DFT results

CH3Cl3Sn (space group Pnma), at 3 GPa; vdW-DF-cx; calculated bandgap: 3.7 eV
Hg₃Cd₅S₇Se (space group P3m1); AM05; me*: 0.06 m_e
MgSc₂SnN₄ (space group Pmm2); r2SCAN; average volume per atom: 13 A^3/atom
Mg₂HfO₄ (space group C2/m); PBEsol; me*: 0.50 m_e
Y₂ZnN (space group Cmcm), on the lattice of In2ZnN; PBEsol; D(E) averaged from about 0.2 eV below to about 0.2 eV above EF: 0.462 states/eV per atom
K₅PtAuO₂ (space group P4/mmm); AM05; C44: 7.73 GPa; νH: 0.300; polycrystalline longitudinal sound velocity: 3.395 km s⁻¹; transverse wave speed cT in a polycrystalline solid: 1.816 km s⁻¹; Debye temperature from elastic constants: 199.3 K
NaAgC₂ (space group P4₂/mmc); LDA; frequency of the lowest Γ-point optical mode (negative values denote imaginary frequencies): -94.45 cm^-1
In₄Al₃P₅As₂ (space group R3m), +2% uniaxial strain along [11-20]; HSE06; calculated bandgap: 1.6 eV
Ba₂SrCl₆ (space group P-62m); PBEsol; static εr: 10
YMnFeGe₂ (space group I-4m2), +0.75% biaxial strain in the (001) plane; LDA; average volume per atom: 15 A^3/atom
In₂NAs (space group P3m1); PBEsol; D(E) averaged from about 0.2 eV below to about 0.2 eV above EF: 0.230 states/eV per atom
NbTaInC (space group P-3m1); PBEsol+DMFT; largest local d moment surviving at long times in the paramagnet: 0.044 μB; largest instantaneous d-shell moment m_inst: 1.702 μB; quasiparticle mass enhancement: 1.041